DFT results

Formula	Space group	Case	Functional	Remark	Result
La₂Rh₄ZnGe₃	P4̄m2, no. 115	neutral rhodium antisite on the germanium site (Rh_Ge) (5-fold site), supercell size: 30 atoms	r²SCAN+SOC	-	D(E) averaged from about 0.4 eV below to about 0.4 eV above E_F 0.567 states/eV per atom
Pt₃Si	C2/m, no. 12	-	PBEsol	-	cell volume per atom 14.6 A^3/atom
KMgSbBr₄Cl₂	C2, no. 5	-	ωB97X	-	cell volume per atom 32.7 A^3/atom
BaEuFe2O5	P4/mmm	neutral Fe vacancy, 36-atom cell	HISS	not the ground state	cell spin magnetic moment 54 Bohr magnetons; highest spin magnetic moment among all atomic sites 5.964 Bohr magnetons